DFT results

| Formula | Case | Functional | Remark | Result |
|---|---|---|---|---|
| the transition state for diffusion of Cl into the Mo/Si-terminated tetragonal MoSi2(110) surface | 1.9 Cl atoms/nm², between its most stable site on the surface and that 2.15 to 4.3 Å deep | rev-vdW-DF2 | the saddle leads to a state with a displaced host atom | vibrational frequency of Cl in the fixed host (lower of two modes across the path) 298 cm⁻¹; vibrational frequency of Cl in the fixed host (higher of two modes across the path) 350 cm⁻¹ |
| atomic Cl on the W(100) surface | 1.2 Cl atoms/nm², most stable site | rev-vdW-DF2 | - | vibrational frequency of Cl in the fixed host (lowest of three modes) 72 cm⁻¹; vibrational frequency of Cl in the fixed host (middle of three modes) 139 cm⁻¹; vibrational frequency of Cl in the fixed host (highest of three modes) 265 cm⁻¹ |
| interstitial Cl impurity in the subsurface of Ru(10$\bar{1}$5) (stepped) | 1.0 × 10¹⁴ Cl atoms/cm², most stable position in the 2.15–4.3 Å depth range | rev-vdW-DF2 | metastable, as a structure with a displaced host atom lies over 1 eV lower | vibrational frequency of Cl in the fixed host (lowest of three modes) 401 cm⁻¹; vibrational frequency of Cl in the fixed host (middle of three modes) 409 cm⁻¹; vibrational frequency of Cl in the fixed host (highest of three modes) 548 cm⁻¹ |
| one chlorine atom introduced into the amorphous W$_{36}$Si$_{14}$N$_{50}$ structure | in one cell, at the most stable site, with nearby atoms Si 2.12, W 2.53, W 3.14 Å away | DFT-r2SCAN | a most stable site has a host atom moved to another place, and a lower one may have been missed; a learned potential made the glass | vibrational frequency of Cl in the fixed host (lowest of three modes) 194 cm⁻¹; vibrational frequency of Cl in the fixed host (middle of three modes) 263 cm⁻¹; vibrational frequency of Cl in the fixed host (highest of three modes) 351 cm⁻¹ |